Calculated properties

An O atom (bonded to 2 In and 1 Ga at 1.83 to 2.18 Å) in a-InGaZnO4 (defect-free, melt-quenched sample 6) was studied in LAK on r2SCAN geometries (remark: such values missed their lab check; a learned potential made the glass), where its quadrupole coupling C_Q of ¹⁷O equals 5.02 MHz.